First-principles data

[transition-state theory on rev-vdW-DF2//r²SCAN+rVV10] amorphous HfO₂ with 6.7 OH/nm², reaction O-H* + HfCp2Me2 → O-Hf(C5H5)2Me* + CH4 (HfCp2Me2 = bis(cyclopentadienyl)dimethylhafnium) at a full inhibitor layer of (dimethylamino)trimethylsilane (bound by SiMe3(NMe2) + H* → SiC3H9* + C2H7N; 2.5 per nm²), less one molecule per cell,, 10 Pa gas pressure, 1.19 nm² cell (remark: not checked against measurements; one patch of a glass that a learned potential made; with estimated vibrations): Arrhenius activation energy of the reaction from the adsorbed state (250 °C) = 1.07 eV, log10 of the rate constant of the reaction from the adsorbed state in s⁻¹ (250 °C) = 0.9, log10 of the reverse rate constant in s⁻¹ (250 °C) = -5.0, log10 of the reaction probability per collision (250 °C) = -9.6
[HSE06 (partly with r²SCAN force constants) + T-matrix and Boltzmann transport] wurtzite aluminium nitride (P6₃mc), O interstitial, charge state -2, free-carrier scattering neglected, defect concentration 1 × 10²⁰ cm⁻³, T = 300 K, RTA (remark: the same calculation in r2SCAN missed its lab check on dopants that give free carriers; the defect's scattering is probably a little low): phonon frequency (below which 50% of the heat is carried) = 3.0 THz, phonon mean free path (below which 50% of the heat is carried) = 360 nm
[rev-vdW-DF2//r²SCAN+rVV10] amorphous Al₂O₃ with 7.2 OH/nm², reaction C4H4N* + H2 → pyrrole + H* at a full inhibitor layer of pyrrole (bound by pyrrole + OH* → C4H4N* + H2O; 2.7 per nm²), 1.11 nm² supercell (remark: r2SCAN+rVV10 missed its lab check on layers' densities and losses; a higher saddle may lie on the way; one patch of a glass that a learned potential made; the slab has a lower form): activation barrier (from the adsorbed state) = 1.77 eV, transition-state energy (relative to the separated reactants) = 1.67 eV
[PBEsol] α-cristobalite SiO₂(101) with a single-silanol density of 4.9 nm⁻², band of the Si-O stretch of O bonded to Hf and Si (mixed with the symmetric Hf-O stretch of O bonded to Hf and Si; the higher in wavenumber of 2 such; one mode per cell) at the reacting site after the step Hf-O-H* + SiCl4 → Hf-O-SiCl3* + HCl (earlier: HfCl4 binds at O-H and loses Cl as HCl, then H2O replaces the grafted group's Cl with OH, releasing HCl (three times)), cell area 1.6 nm² (remark: the product may have lower forms): mean length of the stretching bonds = 1.618 Å
[optB88-vdW//rev-vdW-DF2] O₂_ads → 2 O_ads on Ru(0001) (preadsorbed Cp, 1.9 nm⁻²), surface cell area 1.59 nm² (remark: the same calculation in rev-vdW-DF2 missed its lab check on clean surfaces' barriers; an adsorbed state may be short-lived; the saddle is mainly another motion than the bond's breaking): activation barrier from the adsorbed reactant = 0.19 eV
[PBEsol ΔSCF on r²SCAN+rVV10 geometries] bare CoSi2(111), ending in a Si-Co-Si trilayer, O atom (bonded to 2 O) of intact adsorbed O3, coverage 0.91 per nm² (remark: its lab check passed, but had no case like this; at best metastable, as a reacted form is lower): core-level O 1s binding energy (from the Fermi level, calibrated to one measured line) = 532.08 eV
[rev-vdW-DF2 with spin-orbit coupling] R-stacked bilayer H-MoTe₂ in the AbA BcB configuration, biaxially strained by +4%, stacking written from the bottom layer up, anion sites capitalized (remark: not checked against measurements): splitting of the top two valence bands at K = 91 meV, mean electrostatic potential at the upper layer's atoms minus the lower's = -74.9 mV
[RPBE] adsorbed Ta atom on Si/Ta-terminated Ta₂Si(110) (CuAl₂ type), ideal surface with the energetically preferred termination (remark: not checked against measurements; its lowest form is Ta on Si's site plus Si adatom; this ideal face wouldn't be stable in equilibrium): effective formation energy (against the bulk, stoichiometric crystal at 300 °C) = 1.40 eV
[transition-state theory with Eckart tunneling on ωB97M-V//ωB97X-D3(BJ)] gas-phase abstraction Ir(EtCp)(cod) + H → Ir(cyclo[CH2CH2CHCHCH2CHCHCH])(EtCp) + H2, cod: 1,5-cyclooctadiene (remark: not checked against measurements): log10 of the reaction probability per collision (100 °C, high-pressure limit) = -4.4, log10 of the reaction probability per collision (200 °C, high-pressure limit) = -4.0, log10 of the reaction probability per collision (300 °C, high-pressure limit) = -3.7, log10 of the reaction probability per collision (400 °C, high-pressure limit) = -3.5
[PBEsol] InP (indium(III) phosphide) (F4̄3m), under uniaxial tension along [210], all other stress components relaxed (remark: the same calculation in r2SCAN missed its lab check): ideal tensile strength (first peak of the true stress) = 11.3 GPa
[r2SCAN] low-density non-crystalline InGaZnO₄ (mass density 4.75 g/cm³), Ga atom (bonded to 4 O; 3.01 Å from the defect) at an O vacancy (charge +2; the missing O was bonded to 1 In and 2 Ga; nearest metals In at 2.0 Å, Ga at 2.7 Å, Ga at 3.0 Å, Ga at 3.2 Å and Ga at 3.7 Å) (remark: not checked against measurements; a learned potential made the glass; includes a lasting rearrangement of the glass; without the cell's charged background, about 0.2 eV higher per unit of positive charge; with the core hole its sign may differ): initial-state Ga 1s binding-energy shift (relative to its element's mean in the defect-free film) = -0.05 eV, initial-state Ga 1s binding-energy shift (relative to the same atom without the defect) = 0.02 eV
[r²SCAN-D4//ωB97X-D3(BJ)] the gas-phase dissociation BBr2(SH) → BBr(SH) + Br (remark: not checked against measurements): bond dissociation energy at 0 K = 4.11 eV